{"formula": "amorphous-phase InGaZnO4", "case": "Zn atom (bonded to 4 O; 3.43 Å from the defect) at an O vacancy holding one H (charge +1; as H on metal; the missing O was bonded to 2 Ga and 1 Zn; nearest metals Zn at 2.2 Å, Ga at 2.2 Å, Ga at 2.4 Å, Zn at 2.8 Å and Ga at 3.2 Å)", "xc": "r2SCAN", "remark": "not checked against measurements; a learned potential made the glass; without the cell's charged background, about 0.2 eV higher per unit of positive charge; with the core hole its sign may differ", "Zn 1s binding energy shift without final-state effects, relative to the Zn average in the defect-free film [eV]": 0.21, "defect-induced initial-state shift in the Zn 1s binding energy of the same atom [eV]": 0.20}